First-principles data

- polar orthorhombic (Pca21) Hf0.5Zr0.5O2 with Y on 6.25% of the cation sites and compensating vacancies on 1.56% of the O sites, clamped to the polar phase's (111) plane at +3% biaxial strain, in its own lowest orientation, one quasi-random Hf15Zr15Y2O63 cell: r²SCAN (remark: not checked against measurements) energy relative to the polar Pca21 film 0.0 meV per formula unit
- monoclinic (P21/c) HfO2 with Ca on 3.12% of the cation sites and compensating vacancies on 1.56% of the O sites, clamped to the polar phase's (001) plane at -2% biaxial strain, in its own lowest orientation, one quasi-random Hf31CaO63 cell: r2SCAN+rVV10 (remark: not checked against measurements) energy relative to the polar Pca21 film -26.9 meV per formula unit
- monoclinic HfO$_2$, space group P21/c, doped with magnesium (3.12% of cation sites) and containing 1.56% compensating oxygen vacancies, ε$_{xx}$ = ε$_{yy}$ = +2% referred to the polar phase's (111) plane, this phase's own lowest-energy orientation, one SQS realization, Hf$_{31}$MgO$_{63}$: LDA (remark: not checked against measurements) energy relative to the polar Pca21 film -16.1 meV per formula unit
- Pca2₁ ZrO$_2$ with 3.12% Sr on cation sites, compensated by vacancies on 1.56% of O sites, ε$_{xx}$ = ε$_{yy}$ = +3% referred to the polar phase's (001) plane, this phase's own lowest-energy orientation, one SQS realization, Zr$_{31}$SrO$_{63}$: r2SCAN+rVV10 (remark: not checked against measurements) energy relative to the polar Pca21 film -24.4 meV per formula unit
- Pca2₁ Hf$_{0.5}$Zr$_{0.5}$O$_2$ with 3.12% Ca on cation sites, compensated by vacancies on 1.56% of O sites, ε$_{xx}$ = ε$_{yy}$ = 0% referred to the polar phase's (111) plane, this phase's own lowest-energy orientation, one SQS realization, Zr$_{16}$Hf$_{15}$CaO$_{63}$: r²SCAN (remark: not checked against measurements) energy relative to the polar Pca21 film 0.0 meV per formula unit
- Pca2₁ Hf$_{0.5}$Zr$_{0.5}$O$_2$ with 6.25% Gd on cation sites, compensated by vacancies on 1.56% of O sites, ε$_{xx}$ = ε$_{yy}$ = 0% referred to the polar phase's (111) plane, this phase's own lowest-energy orientation, one SQS realization, Hf$_{15}$Zr$_{15}$Gd$_2$O$_{63}$: r²SCAN (remark: not checked against measurements) energy relative to the polar Pca21 film 0.0 meV per formula unit
- cerium-doped Hf$_{0.5}$Zr$_{0.5}$O$_2$, monoclinic P21/c polymorph, 6.25% cation-site doping, ε$_{xx}$ = ε$_{yy}$ = +2% referred to the polar phase's (111) plane, this phase's own lowest-energy orientation, one SQS realization, Hf$_{15}$Zr$_{15}$Ce$_2$O$_{64}$: GGA-PBEsol (remark: not checked against measurements) energy relative to the polar Pca21 film -12.6 meV per formula unit
- tetragonal (P42/nmc) Hf0.5Zr0.5O2 with Ga on 6.25% of the cation sites and compensating vacancies on 1.56% of the O sites, clamped to the polar phase's (001) plane at -2% biaxial strain, in its own lowest orientation, one quasi-random Hf15Zr15Ga2O63 cell: LDA (remark: the same calculation in r2SCAN+rVV10 missed its lab check; the tetragonal cell is distorted, and is tetragonal only on average) energy relative to the polar Pca21 film -8.0 meV per formula unit
- monoclinic ZrO$_2$, space group P21/c, doped with calcium (3.12% of cation sites) and containing 1.56% compensating oxygen vacancies, ε$_{xx}$ = ε$_{yy}$ = -3% referred to the polar phase's (001) plane, this phase's own lowest-energy orientation, one SQS realization, Zr$_{31}$CaO$_{63}$: LDA (remark: not checked against measurements) energy relative to the polar Pca21 film -17.5 meV per formula unit
- orthorhombic antipolar ZrO$_2$ (space group No. 61, Pbca) containing yttrium on 6.25% of its cation sites and charge-balancing oxygen vacancies on 1.56% of its O sites, ε$_{xx}$ = ε$_{yy}$ = -1% referred to the polar phase's (001) plane, this phase's own lowest-energy orientation, one SQS realization, Zr$_{30}$Y$_2$O$_{63}$: LDA (remark: not checked against measurements) energy relative to the polar Pca21 film -12.0 meV per formula unit
- Pca2₁ ZrO$_2$ with 6.25% Gd on cation sites, compensated by vacancies on 1.56% of O sites, ε$_{xx}$ = ε$_{yy}$ = -2% referred to the polar phase's (001) plane, this phase's own lowest-energy orientation, one SQS realization, Zr$_{30}$Gd$_2$O$_{63}$: r²SCAN (remark: not checked against measurements) energy relative to the polar Pca21 film -24.3 meV per formula unit
- orthorhombic antipolar ZrO$_2$ (space group No. 61, Pbca) containing scandium on 6.25% of its cation sites and charge-balancing oxygen vacancies on 1.56% of its O sites, ε$_{xx}$ = ε$_{yy}$ = -3% referred to the polar phase's (111) plane, this phase's own lowest-energy orientation, one SQS realization, Zr$_{30}$Sc$_2$O$_{63}$: GGA-PBEsol (remark: not checked against measurements) energy relative to the polar Pca21 film -14.0 meV per formula unit
- Hf$_{0.5}$Zr$_{0.5}$O$_2$:Ge (Pca2₁, Ge on 6.25% of cation sites), ε$_{xx}$ = ε$_{yy}$ = +1% referred to the polar phase's (001) plane, this phase's own lowest-energy orientation, one SQS realization, Hf$_{15}$Zr$_{15}$Ge$_2$O$_{64}$: LDA (remark: not checked against measurements) energy relative to the polar Pca21 film -4.5 meV per formula unit
- polar Pca2₁ orthorhombic ZrO$_2$, lattice-matched to the polar phase's (001) plane under -2% biaxial strain, in its own preferred orientation by energy: r²SCAN (remark: not checked against measurements) energy relative to the polar Pca21 film -21.9 meV per formula unit
- polar Pca2₁ orthorhombic HfO$_2$, lattice-matched to the polar phase's (011) plane under -3% biaxial strain, in its own preferred orientation by energy: LDA (remark: not checked against measurements) energy relative to the polar Pca21 film 0.0 meV per formula unit
- monoclinic HfO$_2$, space group P21/c, doped with strontium (3.12% of cation sites) and containing 1.56% compensating oxygen vacancies, ε$_{xx}$ = ε$_{yy}$ = -2% referred to the polar phase's (111) plane, this phase's own lowest-energy orientation, one SQS realization, Hf$_{31}$SrO$_{63}$: GGA-PBEsol (remark: not checked against measurements; the monoclinic phase is strongly distorted) energy relative to the polar Pca21 film 12.3 meV per formula unit
- antipolar orthorhombic (Pbca) Hf0.5Zr0.5O2 with Mg on 3.12% of the cation sites and compensating vacancies on 1.56% of the O sites, clamped to the polar phase's (111) plane at -1% biaxial strain, in its own lowest orientation, one quasi-random Zr16Hf15MgO63 cell: r²SCAN (remark: not checked against measurements) energy relative to the polar Pca21 film -12.9 meV per formula unit
- tetragonal (P42/nmc) HfO2 with Al on 6.25% of the cation sites and compensating vacancies on 1.56% of the O sites, clamped to the polar phase's (001) plane at -1% biaxial strain, in its own lowest orientation, one quasi-random Hf30Al2O63 cell: r²SCAN (remark: the same calculation in r2SCAN+rVV10 missed its lab check; the tetragonal cell is distorted, and is tetragonal only on average) energy relative to the polar Pca21 film 25.4 meV per formula unit
- orthorhombic antipolar Hf$_{0.5}$Zr$_{0.5}$O$_2$ (space group No. 61, Pbca) containing lanthanum on 6.25% of its cation sites and charge-balancing oxygen vacancies on 1.56% of its O sites, ε$_{xx}$ = ε$_{yy}$ = +3% referred to the polar phase's (001) plane, this phase's own lowest-energy orientation, one SQS realization, Hf$_{15}$Zr$_{15}$La$_2$O$_{63}$: HSE06 on r2SCAN+rVV10 geometries (remark: not checked against measurements) energy relative to the polar Pca21 film -5.7 meV per formula unit
- cerium-doped HfO$_2$, orthorhombic, space group Pbcn (No. 60), 6.25% cation-site doping, ε$_{xx}$ = ε$_{yy}$ = -1% referred to the polar phase's (001) plane, this phase's own lowest-energy orientation, one SQS realization, Hf$_{30}$Ce$_2$O$_{64}$: GGA-PBEsol (remark: not checked against measurements) energy relative to the polar Pca21 film 55.8 meV per formula unit
- orthorhombic antipolar Hf$_{0.5}$Zr$_{0.5}$O$_2$ (space group No. 61, Pbca) containing scandium on 6.25% of its cation sites and charge-balancing oxygen vacancies on 1.56% of its O sites, ε$_{xx}$ = ε$_{yy}$ = +2% referred to the polar phase's (111) plane, this phase's own lowest-energy orientation, one SQS realization, Hf$_{15}$Zr$_{15}$Sc$_2$O$_{63}$: r2SCAN+rVV10 (remark: not checked against measurements) energy relative to the polar Pca21 film -6.6 meV per formula unit
- ZrO$_2$:Ti (Pca2₁, Ti on 6.25% of cation sites), ε$_{xx}$ = ε$_{yy}$ = -1% referred to the polar phase's (111) plane, this phase's own lowest-energy orientation, one SQS realization, Zr$_{30}$Ti$_2$O$_{64}$: LDA (remark: not checked against measurements) energy relative to the polar Pca21 film 0.0 meV per formula unit
- antipolar o-Hf$_{0.5}$Zr$_{0.5}$O$_2$ (Pbca) with Ti substituted at 6.25% of the cation sites, ε$_{xx}$ = ε$_{yy}$ = +1% referred to the polar phase's (111) plane, this phase's own lowest-energy orientation, one SQS realization, Hf$_{15}$Zr$_{15}$Ti$_2$O$_{64}$: HSE06 on r2SCAN+rVV10 geometries (remark: not checked against measurements) energy relative to the polar Pca21 film 4.4 meV per formula unit
- Pca2₁ ZrO$_2$ with 3.12% Mg on cation sites, compensated by vacancies on 1.56% of O sites, ε$_{xx}$ = ε$_{yy}$ = +3% referred to the polar phase's (001) plane, this phase's own lowest-energy orientation, one SQS realization, Zr$_{31}$MgO$_{63}$: r²SCAN (remark: not checked against measurements) energy relative to the polar Pca21 film -22.1 meV per formula unit